First-principles data

When Na2SbInTe4 (P2/m) is calculated with AM05 (remark: doubtful: it includes the strain energy of another functional's geometry), the formation energy is -0.47 eV per atom. When K2LiTlI4 (P2/m) is calculated with PBEsol, the formation energy is -1.31 eV per atom. When CuAl7 (Fmmm) is calculated with PET-OMat-S (machine-learned potential), the formation energy is -0.01 eV per atom. When Na2CdHfSe2Te2 (Fmm2) is calculated with r2SCAN (remark: doubtful), the hole mass (harmonic mean over directions) is 0.943 m_e. When Ni3In2Au (P6/mmm) is calculated with MACE-MPA-0 (machine-learned potential), the bulk modulus is 103 GPa. We ran M06-2X on BaSr2Tl3S3Cl3 (Cm) (biaxial ε∥ = -2%, (001) plane) and found that its calculated smallest direct gap is 5.548 eV. We ran MS-B86bl on NaAu2AlF6 (R-3) and found that its formation energy is -1.83 eV per atom. We ran OFR2 on ZrAuCd2 (P4/mmm) and found that its volume is 19.7 Å³ per atom. We ran BEEF-vdW on TiNbSi4 (F222) and found that its volume is 14.4 Å³ per atom. When Ti4Zn (I4/mmm) is calculated with HSEsol (remark: doubtful: it relaxed to a cell whose proportions differ from the given one's by over 8%), the density of states within about 0.2 eV of the Fermi level is 0.744 states/eV per atom, the shear modulus (Hill average) is 68.18 GPa, the Young's modulus (Hill average) is 173.8 GPa, the elastic constant C11 is 236.6 GPa, the elastic constant C12 is 32.17 GPa and the elastic constant C13 is 116.5 GPa. When BaScO3 (Pm-3m) is calculated with LDA+SOC, the density of states within about 0.2 eV of the Fermi level is 1.067 states/eV per atom. We ran AM05 on W3Ge (Pm-3n) (remark: doubtful: it includes the strain energy of another functional's geometry) and found that its formation energy is 0.09 eV per atom.